First-principles data

compound; space group; system; theory; result
anti-Ruddlesden-Popper Na4OI2; -; (100) facet, 11.6 Å thick film; PBEsol; electron affinity 2.3 eV
WC-type NbN; P-6m2; Fe substituting for Nb, 1 in 18; PBEsol; substitution energy 2.8 eV
B3P2As; P3m1; (11-20) facet, 4.9 Å thick film; HSE06; theoretical band gap 0.0 eV
Cr2NiB2; P4/mbm; C_B, 1 out of 16; r2SCAN+rVV10; density of states within about 0.4 eV of the Fermi level 0.688 states/eV per atom
VW2Si6; C222; -; LDA (VWN); density of states within about 0.2 eV of the Fermi level 0.284 states/eV per atom
CaLa9Y2; P4/mmm; -; r²SCAN; "lattice constant a 5.285 Å; lattice constant c 15.89 Å"
Ga3Al4N7; R-3m; In_Ga (site 1 of 2), 11.1% In-doped; HSE06; "theoretical widest gap near the Fermi level 3.924 eV; theoretical gap between filled and empty levels 3.924 eV"
Al3AsSb2; P63mc; (10-10) surface, 3.7 Å film; PBEsol; electron affinity 3.7 eV
TiTaW; P3m1; (11-20) facet, 6.8 Å thick film; vdW-DF; density of states within about 0.2 eV of the Fermi level 1.276 states/eV per atom
N5S5Cl; C2/c; Se_Cl, 1 out of 4; r2SCAN+D3(BJ); "lattice constant a 7.960 Å; lattice constant b 14.22 Å; lattice constant c 7.261 Å; mean distance from the doped site to its 16 nearest neighbours 3.414 Å; change in volume per atom 0.463 %"
ScMnRuSi2; I-4m2; (100) facet, 3.9 Å thick film; r2SCAN+rVV10; work function 4.2 eV
double perovskite MgLa2GeO6; -; Hf_La, 1 out of 8; PBEsol; substitution energy 3.7 eV